First-principles data

At the r2SCAN+rVV10 level, monoclinic cyanuric chloride [C2/c] shows a volumetric mass density of 2.02 g/cm3, an energy above the lowest-energy combination of other phases of 105 meV/atom and a cohesive energy per atom of 4.65 eV per atom.
At the DFT (PBE) level, V2O5 [I213] shows a calculated energy gap of 2.87 eV. In experiments on V2O5 (Pmmn), the band gap is 2.2 eV.
At the r2SCAN meta-GGA level, SrEuRh4P4 [No. 123] shows a cell volume per atom of 17.3 Å^3/atom.
At the r2SCAN+rVV10 level, Cs3ReO5 [Cmcm] shows a cell volume per atom of 20.9 Å^3/atom.
According to r2SCAN meta-GGA, hexagonal B$_2$Eu [P6/mmm] has a B$_0$ of 125 GPa.
According to r2SCAN+U, MgTiO3 [R3] (no spin) has a volumetric mass density of 3.86 g/cm3. Experiment gives MgTiO3 (R-3) a density of 4 g/cm³.
At the r2SCAN meta-GGA level, cubic CoMn$_2$Sb [F$\bar{4}$3m] shows a B$_0$ of 103 GPa.
According to DFT (PBE), orthorhombic Ga$_4$Li$_4$Y$_3$ [Immm] has a volumetric mass density of 4.30 g/cm3, an energy above the lowest-energy combination of other phases of 63 meV/atom, a cohesive energy per atom of 3.07 eV per atom and a density of states at the Fermi energy of 0.96 per eV per atom.
According to the RPA on formation and cohesion (on PBEsol's orbitals), cubic AgCsH$_2$ [Fd$\bar{3}$m] has an E$_f$ (RPA) of -0.07 eV per atom and an E$_{coh}$ (RPA) of 2.08 eV per atom.
At the r2SCAN+rVV10 level, orthorhombic AlF$_7$Pb [Cmme] shows a volumetric mass density of 5.86 g/cm3, an energy above the lowest-energy combination of other phases of 47 meV/atom and a cohesive energy per atom of 4.31 eV per atom.
At the r2SCAN meta-GGA level, monoclinic Cs$_2$LiO$_6$Os [Cm] shows a ΔH$_f$ of -1.42 eV per atom.
At the r2SCAN meta-GGA level, orthorhombic Ge$_3$PtY [Cmmm] shows a calculated energy gap of 0.00 eV.